First-principles data

At the DFT-PBE level, the (010) surface of Ta2O5 [Cmmm] (19.5 Å film) shows an E_vac − E_VBM of 5.33 eV.
According to DFT (LDA), ScInO3 [#161] has a volume of 11.9 Å³/atom.
At the DFT-PBE level, Al6Sb2PAs3 [Cm] shows a conduction-band effective mass of 0.12 mₑ.
At the hybrid DFT (HSE06) level, ordered Ta0.25Nb0.75P [#5] (remark: doubtful: it includes the strain energy of another functional's geometry) shows an alloy formation enthalpy from the I41md parent compounds NbP and TaP of -0.809 meV atom⁻¹.
According to PBE+D3(BJ), AsPI6 [#146] has a mean electronic dielectric constant ε∞ of 8.899 and an orientationally averaged refractive index in the long-wavelength limit of 2.983.
At the DFT-PBE level, CoFe(010) [#74] (4.0 Å film) shows a magnetic moment per atom of 2.31 Bohr magnetons per atom.
According to TPSS, Ru7Au [#15] (middle pair) (remark: doubtful: it includes the strain energy of another functional's geometry) has a pair binding energy (negative = bound) of -0.160 eV.
According to DFT (LDA), RuCoNiCu [#119] has a N(E) within ~0.2 eV of EF of 1.408 states/eV per atom and a Fermi-surface average of vF of 2.066 10⁵ m/s.
At the DFT-PBE level, ordered Ge0.5Sn0.5O2 [#65] (remark: doubtful: it includes the strain energy of another functional's geometry) shows a heat of formation of -1.59 eV/atom.
According to DFT-PBE, a neutral Nb vacancy (next to 6 N) in Nb2WCN2 [P3m1] (24-atom cell, from the pure elements) has an energy of formation of 3.59 eV.
At the DFT-PBE level, the (10-10) surface of NbCo3 [P63/mmc] (9.0 Å film) shows a work function Φ of 4.22 eV.
At the PET-MAD-S 1.6+D3(BJ) (machine-learned potential) level, CuAgAl2Se4 [#82] shows a heat of formation of -0.72 eV/atom.
At the DFT-PBEsol level, PbF2 [#92] shows a heat of formation of -2.30 eV/atom. In the lab, PbF2 (phase not stated) shows a formation enthalpy of -159.5 kcal/mol (298 K).
At the RPBE level, In substituting for Ni in Ni [Fm-3m] (12.5% In) shows a N(E) within ~0.4 eV of EF of 1.337 states/eV per atom, an electron spin polarization in an energy window around EF of -53.29 % and a largest local spin magnetic moment μ_spin of 0.686 μB.
At the RPBE level, Zn2CdSb2P4 [P-42m] shows a heat of formation of 0.16 eV/atom.
According to HSE06@PBE, a neutral V_C center in Ga2CS [#8] (under +3.6% of biaxial strain in the (10-10) plane (on the ordered crystal's own axes), 32-atom cell) has a calculated largest eigenvalue gap in the neighborhood of the Fermi level of 0.986 eV and a calculated HOMO-LUMO gap of 0.535 eV.